Simulation summary

Task: estimate the r2SCAN result for BaLaNi2Ge4 in Amm2.
Answer: reflectivity (450 nm) 41 %, reflectivity (550 nm) 43 %, reflectivity (633 nm) 42 % and reflectivity (650 nm) 42 %